First-principles data

[RPBE//r2SCAN+rVV10] pristine (110) facet of InP, reaction Si2H6(g) → SiH3* + SiH3* (dissociative adsorption; SiH3 goes to the In atom and SiH3 to the P atom) at two top atoms that face each other across a trough (bare In and bare P), 1.47 nm² cell (remark: r2SCAN+rVV10 missed its lab check on barriers): E(TS) − E(adsorbed reactants) = 0.93 eV, saddle-point energy relative to the reactant asymptote = 1.13 eV, E_a,rev = 0.95 eV, overall energy barrier (largest rise from any state to a subsequent one) = 1.13 eV